[LAK on r²SCAN geometries] amorphous InGaZnO4 of low density (5.53 g/cm³), O atom (neighbours Ga at 1.81 Å (which has 4 O), Ga at 1.88 Å (4 O), In at 2.18 Å (4 O); 3.3 Å from the defect) at an O vacancy holding one H (charge 0; as H on metal; the missing O was bonded to 2 In and 1 Zn; nearest metals In at 1.9 Å, In at 2.3 Å, Zn at 2.4 Å, In at 3.2 Å and Zn at 3.3 Å) (remark: a learned potential made the glass; this form is never the stable one in HSE06): s-orbital spin population in the atom's PAW sphere = 0.006 electrons, l = 1 projected spin population in the atom's PAW augmentation sphere = 0.036 electrons
[LAK on r²SCAN geometries] amorphous GaZnO_x (Ga/Zn = 5/1), Ga atom (neighbours O at 1.83, 1.87 and 1.89 Å; nearest metal Ga at 2.63 Å; 1.85 Å from the defect) with the most spin in its sphere at an O vacancy holding one H (charge 0; as H on metal; the missing O was bonded to 3 Ga; nearest metals Ga at 1.7 Å, Ga at 1.9 Å, Ga at 2.1 Å, Ga at 3.4 Å and Ga at 3.5 Å) (remark: a learned potential made the glass; it may ionize in a larger cell; this form is never the stable one in HSE06): s-orbital spin population in the atom's PAW sphere = 0.085 electrons, l = 1 projected spin population in the atom's PAW augmentation sphere = 0.070 electrons, local d spin magnetization in the PAW sphere = 0.010 electrons